{"formula": "GaAs", "sg": "F-43m", "case": "twin lamella three spacings thick on (111), both faces together, repeated every 59 Å", "xc": "HSE06 on r²SCAN geometries", "remark": "not checked against measurements", "computed reference band gap, defect-free bulk [eV]": 1.354}
{"formula": "beryllium telluride (BeTe)", "sg": "#216", "case": "(111) lamella of four hexagonal-stacked layers, both faces together, repeated every 52 Å", "xc": "HSE06 on r²SCAN geometries", "remark": "not checked against measurements", "computed reference band gap, defect-free bulk [eV]": 2.690}